Relaxed structures from a DFT study of the ligand transfer F* + SiCl2(CH3)2 → Cl* + SiFCl(CH3)2, which hands Cl to a top Ga atom (originally bonded to 5 F) on amorphous GaF3

They can include metastable forms and reference structures, such as a clean host or a free molecule. Learned potentials proposed many of the starting structures, and made any amorphous part.

A slab (72 F and 24 Ga atoms), relaxed in r2SCAN+rVV10 with the first 37 atoms held:
96
Lattice="11.8 0 0 0 11.8 0 0 0 27.5" pbc="T T F"
F 5.499 10.3 6
F 2.721 4.565 6.251
F 8.123 4.655 6.911
F 0.906 1.278 6.956
F 5.497 5.391 7.026
F 10.036 0.454 7.3
F 3.39 7.111 7.346
F 7.75 7.463 7.412
Ga 3.699 5.171 7.524
F 10.577 3.028 7.554
Ga 5.578 10.918 7.602
F 7.37 11.511 7.599
F 5.22 0.968 7.843
Ga 7.06 5.948 7.872
F 0.721 6.88 7.936
F 3.733 10.646 8.023
Ga 11.488 1.407 8.189
F 8.195 2.291 8.338
F 4.308 3.477 8.263
Ga 9.163 3.945 8.331
F 10.085 5.64 8.307
F 1.759 9.291 8.547
Ga 8.721 0.465 8.625
Ga 2.305 7.481 8.839
F 2.752 1.047 8.898
F 10.232 8.165 8.928
F 5.935 9.578 8.884
F 2.911 5.622 9.138
F 5.808 6.727 9.138
F 9.158 10.447 9.086
Ga 2.246 11.035 9.052
F 0.512 11.544 9.05
Ga 4.396 1.905 9.258
F 7.716 4.903 9.253
Ga 11.276 6.661 9.362
F 0.51 2.511 9.515
F 10.194 1.097 9.606
F 3.766 8.146 9.844
F 0.306 5.088 9.874
F 9.933 3.685 10.003
F 4.717 0.182 10.178
F 7.637 0.397 10.168
F 5.965 2.303 10.194
F 1.036 7.485 10.23
Ga 5.649 8.217 10.245
F 7.628 8.214 10.321
Ga 9.281 9.065 10.263
F 3.512 2.807 10.629
F 2.726 10.677 10.814
Ga 11.587 3.591 10.88
F 10.152 6.74 10.931
F 10.906 9.24 11.172
F 8.068 3.041 11.402
F 5.241 9.631 11.397
F 5.99 4.651 11.55
F 1.591 1.151 11.643
Ga 7.019 1.474 11.562
F 1.459 3.817 11.723
F 3.107 5.951 11.771
F 5.511 7.14 11.784
F 8.739 10.063 11.766
Ga 4.336 11.224 11.853
F 11.082 2.165 11.98
F 6.081 0.01 12.295
Ga 2.746 2.599 12.331
F 10.841 4.598 12.26
F 11.199 11.449 12.308
F 8.501 0.831 12.602
F 3.873 1.11 12.61
F 8.458 5.573 12.558
Ga 4.824 5.543 12.668
F 0.32 6.813 12.652
Ga 7.437 4.066 12.867
Ga 10.275 6.277 12.89
Ga 10.284 9.884 12.921
F 6.322 2.482 12.993
Ga 0.348 1.064 13.07
F 3.886 3.86 13.064
F 2.306 8.296 13.096
Ga 2.066 6.449 13.249
F 9.68 8.115 13.15
F 3.559 10.445 13.335
F 1.579 2.312 13.792
F 0.084 9.405 13.814
F 6.229 5.061 13.911
F 8.628 3.074 13.992
F 3.924 6.467 13.981
Ga 1.909 9.82 14.117
F 1.359 11.594 14.052
F 9.526 10.945 14.221
Ga 9.023 1.173 14.319
F 1.596 5.199 14.342
F 10.852 1.401 14.418
F 10.253 5.931 14.591
F 8.069 0.959 15.723
F 2.28 9.373 15.732

A slab (2 C, 2 Cl, 72 F, 24 Ga, 6 H and 1 Si atoms), relaxed in r2SCAN+rVV10 with the first 37 atoms held:
107
Lattice="11.8 0 0 0 11.8 0 0 0 27.5" pbc="T T F"
F 5.499 10.3 6
F 2.721 4.565 6.251
F 8.123 4.655 6.911
F 0.906 1.278 6.956
F 5.497 5.391 7.026
F 10.036 0.454 7.3
F 3.39 7.111 7.346
F 7.75 7.463 7.412
Ga 3.699 5.171 7.524
F 10.577 3.028 7.554
Ga 5.578 10.918 7.602
F 7.37 11.511 7.599
F 5.22 0.968 7.843
Ga 7.06 5.948 7.872
F 0.721 6.88 7.936
F 3.733 10.646 8.023
Ga 11.488 1.407 8.189
F 8.195 2.291 8.338
F 4.308 3.477 8.263
Ga 9.163 3.945 8.331
F 10.085 5.64 8.307
F 1.759 9.291 8.547
Ga 8.721 0.465 8.625
Ga 2.305 7.481 8.839
F 2.752 1.047 8.898
F 10.232 8.165 8.928
F 5.935 9.578 8.884
F 2.911 5.622 9.138
F 5.808 6.727 9.138
F 9.158 10.447 9.086
Ga 2.246 11.035 9.052
F 0.512 11.544 9.05
Ga 4.396 1.905 9.258
F 7.716 4.903 9.253
Ga 11.276 6.661 9.362
F 0.51 2.511 9.515
F 10.194 1.097 9.606
F 3.761 8.144 9.845
F 0.308 5.092 9.884
F 9.928 3.697 10.004
F 4.699 0.17 10.172
F 7.639 0.385 10.161
F 5.967 2.275 10.203
F 1.032 7.486 10.231
Ga 5.642 8.217 10.243
F 7.622 8.206 10.323
Ga 9.267 9.066 10.259
F 3.502 2.799 10.635
F 2.719 10.67 10.815
Ga 11.581 3.594 10.874
F 10.132 6.702 10.925
F 10.878 9.19 11.19
F 8.061 3.062 11.412
F 5.229 9.62 11.403
F 5.958 4.654 11.542
F 1.572 1.131 11.641
Ga 7.06 1.449 11.584
F 1.445 3.815 11.735
F 3.073 5.946 11.762
F 5.488 7.134 11.78
F 8.72 10.054 11.771
F 11.065 2.153 11.924
Ga 4.341 11.226 11.853
Ga 2.72 2.574 12.328
F 10.831 4.578 12.285
F 11.181 11.399 12.275
F 6.086 11.793 12.275
F 8.587 0.882 12.562
F 3.857 1.102 12.621
F 8.434 5.555 12.603
F 0.293 6.801 12.644
Ga 4.791 5.536 12.654
F 6.271 2.485 12.947
Ga 7.391 4.043 12.872
Ga 10.247 6.266 12.874
Ga 10.249 9.869 12.932
Ga 0.281 1.042 13.034
F 2.281 8.314 13.041
F 3.832 3.864 13.074
Ga 2.047 6.473 13.232
F 9.647 8.087 13.162
F 3.537 10.452 13.333
F 1.519 2.296 13.778
F 0.056 9.379 13.814
F 6.186 5.053 13.913
F 3.903 6.485 13.961
F 1.308 11.588 14.045
F 8.515 3.07 14.083
Ga 1.882 9.825 14.082
F 10.739 1.361 14.308
F 9.511 10.886 14.27
Ga 8.86 1.1 14.415
F 1.571 5.303 14.414
F 10.25 5.918 14.591
F 7.266 0.585 14.889
H 11.351 3.779 15.203
F 2.24 9.336 15.693
H 8.46 4.77 15.984
C 11.589 3.679 16.261
H 0.493 2.86 16.409
H 0.272 4.613 16.559
Cl 9.263 1.493 16.8
C 8.689 4.645 17.042
Si 10.07 3.456 17.253
H 9.002 5.618 17.428
H 7.798 4.322 17.58
Cl 10.513 3.231 19.238

A slab (2 C, 2 Cl, 72 F, 24 Ga, 6 H and 1 Si atoms), relaxed in r2SCAN+rVV10 with the first 37 atoms held:
107
Lattice="11.8 0 0 0 11.8 0 0 0 27.5" pbc="T T F"
F 5.499 10.3 6
F 2.721 4.565 6.251
F 8.123 4.655 6.911
F 0.906 1.278 6.956
F 5.497 5.391 7.026
F 10.036 0.454 7.3
F 3.39 7.111 7.346
F 7.75 7.463 7.412
Ga 3.699 5.171 7.524
F 10.577 3.028 7.554
Ga 5.578 10.918 7.602
F 7.37 11.511 7.599
F 5.22 0.968 7.843
Ga 7.06 5.948 7.872
F 0.721 6.88 7.936
F 3.733 10.646 8.023
Ga 11.488 1.407 8.189
F 8.195 2.291 8.338
F 4.308 3.477 8.263
Ga 9.163 3.945 8.331
F 10.085 5.64 8.307
F 1.759 9.291 8.547
Ga 8.721 0.465 8.625
Ga 2.305 7.481 8.839
F 2.752 1.047 8.898
F 10.232 8.165 8.928
F 5.935 9.578 8.884
F 2.911 5.622 9.138
F 5.808 6.727 9.138
F 9.158 10.447 9.086
Ga 2.246 11.035 9.052
F 0.512 11.544 9.05
Ga 4.396 1.905 9.258
F 7.716 4.903 9.253
Ga 11.276 6.661 9.362
F 0.51 2.511 9.515
F 10.194 1.097 9.606
F 3.767 8.145 9.846
F 0.307 5.088 9.877
F 9.935 3.686 10.002
F 4.72 0.184 10.179
F 7.629 0.394 10.162
F 5.965 2.308 10.188
F 1.036 7.484 10.231
Ga 5.65 8.217 10.245
F 7.629 8.213 10.322
Ga 9.282 9.068 10.266
F 3.512 2.804 10.633
F 2.73 10.678 10.814
Ga 11.589 3.589 10.88
F 10.155 6.731 10.926
F 10.903 9.248 11.169
F 8.06 3.049 11.386
F 5.245 9.63 11.399
F 5.979 4.652 11.548
F 1.591 1.149 11.65
Ga 7.017 1.477 11.553
F 1.458 3.817 11.728
F 3.101 5.951 11.785
F 5.509 7.14 11.787
F 8.733 10.059 11.773
Ga 4.34 11.224 11.853
F 11.084 2.164 11.982
F 6.084 0.01 12.296
Ga 2.745 2.596 12.334
F 10.838 4.592 12.262
F 11.192 11.452 12.316
F 8.443 5.58 12.532
F 8.507 0.849 12.578
F 3.874 1.109 12.614
Ga 4.82 5.545 12.669
F 0.314 6.806 12.672
Ga 7.435 4.066 12.855
Ga 10.271 6.271 12.876
Ga 10.278 9.883 12.932
F 6.321 2.484 12.985
Ga 0.345 1.062 13.077
F 3.881 3.861 13.071
F 9.685 8.103 13.12
F 2.317 8.292 13.089
Ga 2.067 6.454 13.267
F 3.563 10.445 13.336
F 1.577 2.312 13.796
F 0.101 9.404 13.767
F 6.233 5.062 13.91
F 8.628 3.084 13.98
F 3.93 6.465 13.992
Ga 1.912 9.819 14.111
F 1.359 11.594 14.061
F 9.494 10.971 14.195
Ga 9.016 1.169 14.306
F 10.844 1.406 14.42
F 1.588 5.222 14.377
H 7.6 7.504 14.394
F 10.17 5.898 14.574
H 7.226 9.191 14.817
C 7.223 8.16 15.18
H 6.191 7.879 15.405
F 8.025 0.973 15.687
F 2.282 9.343 15.718
Cl 10.149 8.751 16.363
H 8.953 5.672 16.609
Si 8.251 7.997 16.715
C 8.416 6.274 17.344
H 7.431 5.837 17.522
Cl 7.41 9.193 18.16
H 8.973 6.258 18.281

A slab (2 C, 2 Cl, 72 F, 24 Ga, 6 H and 1 Si atoms), relaxed in r2SCAN+rVV10 with the first 37 atoms held:
107
Lattice="11.8 0 0 0 11.8 0 0 0 27.5" pbc="T T F"
F 5.499 10.3 6
F 2.721 4.565 6.251
F 8.123 4.655 6.911
F 0.906 1.278 6.956
F 5.497 5.391 7.026
F 10.036 0.454 7.3
F 3.39 7.111 7.346
F 7.75 7.463 7.412
Ga 3.699 5.171 7.524
F 10.577 3.028 7.554
Ga 5.578 10.918 7.602
F 7.37 11.511 7.599
F 5.22 0.968 7.843
Ga 7.06 5.948 7.872
F 0.721 6.88 7.936
F 3.733 10.646 8.023
Ga 11.488 1.407 8.189
F 8.195 2.291 8.338
F 4.308 3.477 8.263
Ga 9.163 3.945 8.331
F 10.085 5.64 8.307
F 1.759 9.291 8.547
Ga 8.721 0.465 8.625
Ga 2.305 7.481 8.839
F 2.752 1.047 8.898
F 10.232 8.165 8.928
F 5.935 9.578 8.884
F 2.911 5.622 9.138
F 5.808 6.727 9.138
F 9.158 10.447 9.086
Ga 2.246 11.035 9.052
F 0.512 11.544 9.05
Ga 4.396 1.905 9.258
F 7.716 4.903 9.253
Ga 11.276 6.661 9.362
F 0.51 2.511 9.515
F 10.194 1.097 9.606
F 3.766 8.148 9.843
F 0.306 5.087 9.874
F 9.933 3.683 10.001
F 4.719 0.187 10.181
F 7.631 0.398 10.163
F 5.966 2.311 10.189
F 1.037 7.485 10.23
Ga 5.649 8.219 10.243
F 7.629 8.219 10.328
Ga 9.286 9.067 10.267
F 3.513 2.805 10.633
F 2.728 10.68 10.815
Ga 11.588 3.59 10.879
F 10.155 6.735 10.928
F 10.909 9.242 11.178
F 8.062 3.054 11.396
F 5.238 9.634 11.394
F 5.981 4.653 11.549
Ga 7.017 1.483 11.554
F 1.594 1.149 11.65
F 1.458 3.816 11.725
F 3.101 5.953 11.778
F 5.5 7.137 11.776
F 8.744 10.069 11.77
Ga 4.336 11.226 11.855
F 11.083 2.161 11.98
F 6.083 0.014 12.295
Ga 2.746 2.6 12.334
F 10.836 4.593 12.257
F 11.213 11.441 12.317
F 8.506 0.845 12.58
F 3.875 1.111 12.616
F 8.453 5.582 12.552
Ga 4.819 5.546 12.672
F 0.321 6.811 12.654
Ga 7.433 4.074 12.863
Ga 10.277 6.273 12.889
Ga 10.282 9.882 12.934
F 6.324 2.486 12.992
Ga 0.348 1.066 13.075
F 3.883 3.862 13.07
F 9.683 8.108 13.133
F 2.298 8.301 13.114
Ga 2.064 6.45 13.259
F 3.553 10.449 13.338
F 1.581 2.313 13.796
H 7.154 8.082 13.78
F 0.075 9.406 13.842
F 6.227 5.067 13.907
F 8.631 3.082 13.986
F 3.922 6.479 13.983
H 7.009 9.84 13.959
Ga 1.9 9.825 14.13
F 1.355 11.599 14.069
H 5.585 8.801 14.18
F 9.518 10.98 14.201
Ga 9.023 1.188 14.3
C 6.663 8.877 14.344
F 10.849 1.415 14.421
F 1.596 5.203 14.355
F 10.249 5.91 14.586
F 8.015 0.945 15.667
F 2.316 9.394 15.741
Si 7.026 8.719 16.156
Cl 9.072 8.672 16.417
Cl 6.279 6.909 16.781
H 6.722 11.035 16.87
H 5.217 10.1 17.04
C 6.302 10.073 17.172
H 6.513 9.92 18.231

A slab (2 C, 2 Cl, 72 F, 24 Ga, 6 H and 1 Si atoms), relaxed in r2SCAN+rVV10 with the first 37 atoms held:
107
Lattice="11.8 0 0 0 11.8 0 0 0 27.5" pbc="T T F"
F 5.499 10.3 6
F 2.721 4.565 6.251
F 8.123 4.655 6.911
F 0.906 1.278 6.956
F 5.497 5.391 7.026
F 10.036 0.454 7.3
F 3.39 7.111 7.346
F 7.75 7.463 7.412
Ga 3.699 5.171 7.524
F 10.577 3.028 7.554
Ga 5.578 10.918 7.602
F 7.37 11.511 7.599
F 5.22 0.968 7.843
Ga 7.06 5.948 7.872
F 0.721 6.88 7.936
F 3.733 10.646 8.023
Ga 11.488 1.407 8.189
F 8.195 2.291 8.338
F 4.308 3.477 8.263
Ga 9.163 3.945 8.331
F 10.085 5.64 8.307
F 1.759 9.291 8.547
Ga 8.721 0.465 8.625
Ga 2.305 7.481 8.839
F 2.752 1.047 8.898
F 10.232 8.165 8.928
F 5.935 9.578 8.884
F 2.911 5.622 9.138
F 5.808 6.727 9.138
F 9.158 10.447 9.086
Ga 2.246 11.035 9.052
F 0.512 11.544 9.05
Ga 4.396 1.905 9.258
F 7.716 4.903 9.253
Ga 11.276 6.661 9.362
F 0.51 2.511 9.515
F 10.194 1.097 9.606
F 3.764 8.152 9.84
F 0.3 5.084 9.89
F 9.922 3.678 9.998
F 4.71 0.159 10.171
F 7.703 0.413 10.228
F 5.956 2.253 10.228
F 1.035 7.482 10.23
Ga 5.644 8.222 10.24
F 7.615 8.197 10.321
Ga 9.266 9.065 10.263
F 3.484 2.791 10.632
F 2.724 10.667 10.812
Ga 11.568 3.579 10.877
F 10.125 6.689 10.887
F 10.876 9.173 11.192
F 8.036 3.073 11.362
F 5.262 9.634 11.4
F 5.849 4.671 11.453
F 1.554 1.118 11.63
Ga 7.068 1.46 11.632
F 8.716 10.064 11.749
F 1.418 3.805 11.752
F 2.996 5.938 11.763
F 5.429 7.142 11.777
Ga 4.342 11.221 11.849
F 11.049 2.145 11.955
F 6.081 0.02 12.319
Ga 2.693 2.555 12.324
F 10.768 4.558 12.26
F 11.158 11.387 12.276
F 8.358 5.659 12.422
F 3.847 1.095 12.615
Ga 4.697 5.558 12.619
F 0.249 6.775 12.627
Ga 7.303 4.177 12.695
F 8.501 1.004 12.819
Ga 10.196 6.25 12.829
Ga 10.243 9.824 12.946
Ga 0.27 1 13.037
F 6.283 2.557 12.961
F 2.295 8.279 13.007
F 3.802 3.858 13.061
F 9.61 8.034 13.101
Ga 1.979 6.459 13.26
F 3.552 10.431 13.321
F 0.105 9.304 13.748
F 1.504 2.262 13.776
F 6.138 5.145 13.814
F 8.529 3.416 13.954
F 3.823 6.449 13.978
F 1.313 11.552 14.027
Ga 1.889 9.787 14.057
F 9.551 10.647 14.333
F 10.753 1.311 14.359
Ga 8.947 1.673 14.537
F 1.471 5.313 14.453
F 10.141 5.848 14.536
F 2.284 9.301 15.661
Cl 7.53 0.883 15.857
H 8.282 5.528 15.909
F 9.862 2.87 16.052
H 11.495 5.32 16.403
H 7.27 4.259 16.648
C 8.111 4.937 16.809
Si 9.631 4.006 17.241
C 11.223 4.9 17.373
H 7.844 5.612 17.624
H 0.216 4.23 17.706
H 11.141 5.714 18.096
Cl 9.299 2.867 18.91

A slab (2 C, 2 Cl, 72 F, 24 Ga, 6 H and 1 Si atoms), relaxed in r2SCAN+rVV10 with the first 37 atoms held:
107
Lattice="11.8 0 0 0 11.8 0 0 0 27.5" pbc="T T F"
F 5.499 10.3 6
F 2.721 4.565 6.251
F 8.123 4.655 6.911
F 0.906 1.278 6.956
F 5.497 5.391 7.026
F 10.036 0.454 7.3
F 3.39 7.111 7.346
F 7.75 7.463 7.412
Ga 3.699 5.171 7.524
F 10.577 3.028 7.554
Ga 5.578 10.918 7.602
F 7.37 11.511 7.599
F 5.22 0.968 7.843
Ga 7.06 5.948 7.872
F 0.721 6.88 7.936
F 3.733 10.646 8.023
Ga 11.488 1.407 8.189
F 8.195 2.291 8.338
F 4.308 3.477 8.263
Ga 9.163 3.945 8.331
F 10.085 5.64 8.307
F 1.759 9.291 8.547
Ga 8.721 0.465 8.625
Ga 2.305 7.481 8.839
F 2.752 1.047 8.898
F 10.232 8.165 8.928
F 5.935 9.578 8.884
F 2.911 5.622 9.138
F 5.808 6.727 9.138
F 9.158 10.447 9.086
Ga 2.246 11.035 9.052
F 0.512 11.544 9.05
Ga 4.396 1.905 9.258
F 7.716 4.903 9.253
Ga 11.276 6.661 9.362
F 0.51 2.511 9.515
F 10.194 1.097 9.606
F 3.767 8.144 9.847
F 0.31 5.087 9.867
F 9.933 3.692 10.003
F 4.725 0.169 10.165
F 7.645 0.399 10.176
F 5.956 2.297 10.211
F 1.036 7.485 10.23
Ga 5.649 8.216 10.246
F 7.628 8.212 10.323
Ga 9.282 9.066 10.264
F 3.494 2.819 10.61
F 2.726 10.676 10.808
Ga 11.589 3.597 10.875
F 10.166 6.741 10.937
F 10.911 9.239 11.168
F 8.069 3.033 11.395
F 5.244 9.624 11.403
F 5.996 4.652 11.548
F 1.574 1.152 11.643
Ga 7.021 1.466 11.574
F 1.457 3.823 11.726
F 3.099 5.968 11.809
F 5.503 7.134 11.789
F 8.742 10.055 11.771
Ga 4.337 11.221 11.845
F 11.067 2.177 11.973
F 6.082 0.001 12.299
Ga 2.738 2.589 12.316
F 10.847 4.603 12.26
F 11.183 11.458 12.289
F 8.502 0.835 12.629
F 3.881 1.117 12.552
F 8.467 5.583 12.557
Ga 4.828 5.533 12.671
F 0.349 6.8 12.672
Ga 7.45 4.07 12.855
Ga 10.288 6.28 12.893
Ga 10.299 9.886 12.918
F 6.332 2.485 13.002
F 3.883 3.847 13.05
Ga 0.318 1.074 13.062
F 9.702 8.112 13.156
Ga 2.073 6.425 13.31
F 2.334 8.263 13.293
F 3.518 10.437 13.303
F 1.568 2.321 13.786
F 0.109 9.413 13.799
F 6.24 5.052 13.91
F 8.644 3.102 13.98
F 3.939 6.402 14.027
F 1.307 11.622 14.065
Ga 1.914 9.87 14.178
F 9.544 10.923 14.229
Ga 8.982 1.18 14.363
F 10.82 1.413 14.411
F 1.595 5.173 14.402
F 10.271 5.929 14.596
F 3.739 0.612 15.279
H 3.181 3.66 15.695
F 2.227 9.548 15.838
H 4.901 3.269 15.905
Cl 7.803 0.932 16.06
C 3.909 3.183 16.355
H 1.038 1.512 16.46
Si 3.479 1.416 16.647
C 1.745 1.086 17.176
H 1.569 0.012 17.253
H 3.919 3.736 17.296
Cl 4.77 0.602 18.022
H 1.547 1.535 18.151

A slab (1 Cl, 71 F and 24 Ga atoms), relaxed in r2SCAN+rVV10 with the first 37 atoms held:
96
Lattice="11.8 0 0 0 11.8 0 0 0 27.5" pbc="T T F"
F 5.499 10.3 6
F 2.721 4.565 6.251
F 8.123 4.655 6.911
F 0.906 1.278 6.956
F 5.497 5.391 7.026
F 10.036 0.454 7.3
F 3.39 7.111 7.346
F 7.75 7.463 7.412
Ga 3.699 5.171 7.524
F 10.577 3.028 7.554
Ga 5.578 10.918 7.602
F 7.37 11.511 7.599
F 5.22 0.968 7.843
Ga 7.06 5.948 7.872
F 0.721 6.88 7.936
F 3.733 10.646 8.023
Ga 11.488 1.407 8.189
F 8.195 2.291 8.338
F 4.308 3.477 8.263
Ga 9.163 3.945 8.331
F 10.085 5.64 8.307
F 1.759 9.291 8.547
Ga 8.721 0.465 8.625
Ga 2.305 7.481 8.839
F 2.752 1.047 8.898
F 10.232 8.165 8.928
F 5.935 9.578 8.884
F 2.911 5.622 9.138
F 5.808 6.727 9.138
F 9.158 10.447 9.086
Ga 2.246 11.035 9.052
F 0.512 11.544 9.05
Ga 4.396 1.905 9.258
F 7.716 4.903 9.253
Ga 11.276 6.661 9.362
F 0.51 2.511 9.515
F 10.194 1.097 9.606
F 3.766 8.147 9.844
F 0.306 5.087 9.874
F 9.932 3.687 10.003
F 4.717 0.178 10.177
F 7.645 0.397 10.176
F 5.963 2.296 10.2
F 1.036 7.485 10.229
Ga 5.648 8.217 10.245
F 7.626 8.212 10.321
Ga 9.28 9.064 10.262
F 3.507 2.804 10.63
F 2.725 10.677 10.814
Ga 11.586 3.592 10.88
F 10.153 6.736 10.928
F 10.907 9.237 11.169
F 8.068 3.036 11.398
F 5.239 9.629 11.399
F 5.984 4.648 11.545
F 1.585 1.148 11.648
Ga 7.024 1.47 11.57
F 1.456 3.819 11.726
F 3.1 5.95 11.778
F 5.506 7.137 11.782
F 8.738 10.064 11.761
Ga 4.334 11.224 11.851
F 11.076 2.166 11.975
F 6.078 0.007 12.299
Ga 2.738 2.593 12.33
F 10.839 4.596 12.263
F 11.196 11.446 12.303
F 8.456 5.579 12.546
F 8.497 0.835 12.635
F 3.87 1.109 12.611
Ga 4.819 5.539 12.665
F 0.323 6.808 12.651
Ga 7.438 4.071 12.857
Ga 10.274 6.277 12.886
Ga 10.285 9.88 12.917
F 6.322 2.485 12.994
Ga 0.33 1.065 13.071
F 3.877 3.857 13.066
F 9.678 8.111 13.14
F 2.312 8.294 13.113
Ga 2.066 6.449 13.26
F 3.552 10.451 13.334
F 1.565 2.314 13.792
F 0.089 9.396 13.807
F 6.228 5.06 13.906
F 8.631 3.097 13.984
F 3.927 6.459 13.985
Ga 1.906 9.825 14.12
F 1.343 11.597 14.058
F 9.533 10.915 14.227
Ga 8.985 1.182 14.366
F 10.823 1.398 14.41
F 1.59 5.226 14.38
F 10.246 5.945 14.591
F 2.291 9.401 15.739
Cl 7.842 0.926 16.086
